crystal & system & theory & result \\
\hline
tetragonal P42/nmc HfO2 co-doped with Nb on 6.25% of cation sites and N on 3.12% of anion sites & 0 GPa, Hf30Nb2O62N2 quasirandom supercell, single configuration & r2SCAN+rVV10 & effective CN of Nb 4.6; average length of bonds to Nb 1.957 Å; effective CN of Hf 6.5; average length of bonds to Hf 2.132 Å; effective CN of O 3.2; average length of bonds to O 2.124 Å \\
Mg/Nb co-substituted Pca2₁ ZrO2 (Mg on 3.12% of cation sites, Nb on 6.25% of cation sites) & 0 GPa, Zr29Nb2MgO64 quasirandom supercell, single configuration & r2SCAN+rVV10 & effective CN of Nb 6.5; average length of bonds to Nb 2.044 Å; effective CN of Zr 6.7; average length of bonds to Zr 2.143 Å; effective CN of Mg 6.3; average length of bonds to Mg 2.163 Å \\